Simulation summary

r²SCAN gives substitutional N on the O site in amorphous In-Zn-O (In:Zn = 5:1) (site: O, original bonds: O–In 2.09 Å, O–In 2.14 Å, O–In 2.19 Å) (remark: a learned potential made the glass; not checked against measurements, and a related check on crystals missed; a single hole may be bound too weakly; one site in one model) a (+1/0) donor level below the conduction band of -0.24 eV, a (0/−1) acceptor level below the conduction band of -0.16 eV, a (+1/0) donor level above the valence band of 1.10 eV and a (0/−1) acceptor level above the valence band of 1.03 eV. ωB97M-V//ωB97X-D3(BJ) predicts that the gas-phase dissociation NiMe2⁺ → NiMe + CH3⁺ (remark: not checked against measurements) has a fragmentation energy at 0 K of 3.85 eV. r²SCAN predicts that C at the Cu(001)/TiN(001) coincidence interface (lowest-energy interstitial position, area per solute 0.83 nm², commensurate at 13:9 surface cells, twist angle of 33.7°, in-plane strains of 1.5% and 1.5% in TiN) (remark: not checked against measurements; an idealized interface, with no sites tried inside the TiN) has an energy of the segregated solute minus that of the solute on an interstitial site in bulk Cu of -1.45 eV. rev-vdW-DF2//r2SCAN+rVV10 predicts that the reaction HCl(g) → HCl(surface, split or whole) on 4H-SiC(0001), with one H on each top Si atom, after adsorbing 6.1 HCl per nm² (A = 0.98 nm² per surface cell) (remark: r2SCAN+rVV10 missed its lab check on metals; a rebuilt layer, which a real surface needn't reach; on the hexagonally stacked one of this polytype's two terraces) has an integral reaction energy at this coverage, averaged from zero coverage of -0.40 eV and a ΔEr averaged over the coverage interval starting at 4.1 nm⁻² and ending at this coverage of -0.15 eV. r2SCAN+rVV10 gives one HF molecule in fluorosilicate glass (SiOF) with 7% F (modelled as Si36F8O68) (at one cell's bottleneck, in a ring of 8 Si and 8 O atoms, centred 2.23 Å from the nearest atom of the undisturbed glass, closest contact H to O 1.76 Å, at the transition state) (remark: the glass is a bond-switching model) an overall charge on the molecule by Bader partitioning of -0.03 e, a guest molecule bond length of 0.943 Å, a maximum atomic displacement of the glass of 0.46 Å and an E_strain (glass) of 0.15 eV. RPBE//rev-vdW-DF2 predicts that an adlayer of Cp on Si-terminated MnP-type RhSi(011) (axes b < a < c) (1.58 nm² cell) (remark: not checked against measurements) has an average formation energy per adsorbed species at 0.6 per square nanometre, relative to CH4 and H2 in the gas phase of 6.45 eV, an average formation energy per adsorbed species at 1.3 per square nanometre, relative to CH4 and H2 in the gas phase of 6.59 eV, an average formation energy per adsorbed species at 1.9 per square nanometre, relative to CH4 and H2 in the gas phase of 6.65 eV, an average formation energy per adsorbed species at 2.5 per square nanometre, relative to CH4 and H2 in the gas phase of 6.62 eV, an average formation energy per adsorbed species at 3.2 per square nanometre, relative to CH4 and H2 in the gas phase of 6.71 eV and an average formation energy per adsorbed species at 3.8 per square nanometre, relative to CH4 and H2 in the gas phase of 6.82 eV. rev-vdW-DF2 predicts that CCC* → C2* + C* on Al-terminated RuAl(100) has a transition-state C–C bond length for the bond being broken of 1.97 Å, an imaginary frequency of the transition state (magnitude, rigid slab) of 372 cm^-1, a total net Bader charge of the adsorbed species in the TS geometry of -3.58 e and a ZPE correction to the forward barrier of -0.08 eV. r2SCAN+rVV10 predicts that one Pd atom on free-standing monolayer h-BN with a six-atom hole (one ring) (where it lands) has a Bader charge of Pd of 0.00 e, a Hirshfeld magnetic moment of Pd of 0.00 μ_B, a total magnetic moment of 0 μ_B and a shortest Pd–B distance d_min of 1.94 Å. RPBE gives Cr3Si-type Mo3Si (remark: not checked against measurements) a spin-summed Fermi surface area of 31.2 Å⁻², an average Fermi velocity of 6.22 ×10⁵ m/s and a Fermi-level DOS per atom of 0.475 states/(eV atom). harmonic transition-state theory on r2SCAN+rVV10//rev-vdW-DF2 gives the reaction Ti(CH3CH(CH2)CH3)F3* → Ti(CH3C(CH2)CH3)F3* + H* on Al-terminated γ-TiAl(110) (remark: the same calculation in rev-vdW-DF2 missed its lab check on barriers; the barrier may be too low, as DFT didn't follow the whole path; the slab's lower magnetic state isn't used) a log10 of the forward rate constant in s⁻¹ at 200 °C of 8.3, a log10 of the forward rate constant in s⁻¹ at 300 °C of 9.2, a log10 of the forward rate constant in s⁻¹ at 400 °C of 9.8 and a log10 kb (s⁻¹ per site, unit coverages) at 300 °C of 9.6. PBEsol (partly with r2SCAN force constants) + T-matrix and Boltzmann transport predicts that the point defect H(N) in AlN (net charge -1 e, 1 unpaired e⁻, H relaxed off-site as in an interstitial-vacancy complex, free-carrier scattering not included, orientation-averaged) (remark: the same calculation in r2SCAN missed its lab check on dopants that give free carriers; the defect's scattering is probably a little low; leaves out scattering by the defect's spin or reorientation; the change in the bonds probably reaches beyond the atoms calculated; rough, as it's largely extrapolated to long waves; from a small supercell, whose images affect the defect strongly) has a phononic thermal conductivity at room temperature with 1 × 10²¹ defects per cubic centimetre of 31.1 W/mK. transition-state theory on rev-vdW-DF2//r2SCAN+rVV10 predicts that N,N-dimethylaniline adsorbed on amorphous Si3N4 with 4.3 NH2 and 4.3 NH per nm² (1.16 nm² cell) (remark: not checked against measurements; one patch of a glass that a learned potential made; the reference surface relaxed to a lower form; the slab has a lower form) has an Arrhenius parameter Ea of molecular desorption at 250 °C of 0.60 eV, a 150 °C rate constant for desorption as the intact molecule, as log10(k/s⁻¹) of 10.3, a 250 °C rate constant for desorption as the intact molecule, as log10(k/s⁻¹) of 11.7 and a 350 °C rate constant for desorption as the intact molecule, as log10(k/s⁻¹) of 12.6. transition-state theory on r2SCAN+rVV10 gives the reaction Mo(cht)(CO)2* + H2 → MoH(CO)2(cht·H)* on amorphous Al2O3 with 7.2 OH per nm², carrying the product of Mo(cht)(CO)3 → Mo(cht)(CO)2* + CO (1.11 nm² supercell, gas pressure 10 Pa) (remark: not checked against measurements; a higher saddle may lie on the way; one patch of a glass that a learned potential made; the slab has a lower form; with estimated vibrations) a log10 of the prefactor of the reaction from the adsorbed state in s⁻¹ at 250 °C of 12.1 and a log10 of the rate constant from the adsorbed state in s⁻¹ at 250 °C of 0.5. transition-state theory on r2SCAN+rVV10 gives MoO2Cl2 adsorbed on a full inhibitor layer of 3-hexyne (bound by hexyne → C6H9* + ½ H2; 3.0 per nm²) on bare Pt(111) slab (slab cell with a surface area of 1.67 nm²) (remark: not checked against measurements; with estimated vibrations) an Arrhenius parameter Ea of molecular desorption at 400 °C of 0.58 eV, a log10 of the pre-exponential factor for molecular desorption in s⁻¹ at 400 °C of 16.4, a 250 °C rate constant for desorption as the intact molecule, as log10(k/s⁻¹) of 10.8, a 400 °C rate constant for desorption as the intact molecule, as log10(k/s⁻¹) of 12.1 and a 550 °C rate constant for desorption as the intact molecule, as log10(k/s⁻¹) of 12.8. r²SCAN predicts that a Ga atom (bonded to 5 O; 3.27 Å from the defect) at an O vacancy (charge 0; the missing O was bonded to 3 Ga; nearest metals Ga at 1.5 Å, Ga at 1.7 Å, Ga at 2.7 Å, Zn at 3.1 Å and Zn at 3.2 Å) in a-GaZnO (Ga:Zn = 1:1) (remark: such values missed their lab check; a learned potential made the glass) has a quadrupole interaction constant C_Q of the ⁷¹Ga nucleus of -19.7 MHz and an asymmetry ηQ of the quadrupole coupling tensor of 0.60. LDA predicts that a stack of two identically oriented WS2 monolayers with an interlayer registry halfway between AbA BcB and AbA CaC (under 0.5 GPa of vertical compressive stress, atomic planes lettered upward, capitals mark anions) (remark: not checked against measurements) has an enthalpy relative to AbA BcB stacking of 21.31 meV per unit cell and an interlayer distance between facing atomic planes of 3.013 Å.